| formula | symmetry | method | nonlinear optical Miller delta δ$_M$ [pm/V] |
|---|---|---|---|
| MgS | R3m, #160 | r²SCAN | 0.032 |